DFT results

Calculations on ordered W0.5Mo0.5SSe (P-6m2, No. 187) with LDA (remark: doubtful) yield an average electronic part of the relative permittivity of 13.48.
Calculations on Hf2ZrNbO8 (Pmm2) (+1.2% biaxial strain in the (010) plane) with PBEsol+SOC (remark: doubtful) yield a mean density of states in a window of roughly ±0.4 eV centred on E_F of 0.250 states/eV per atom.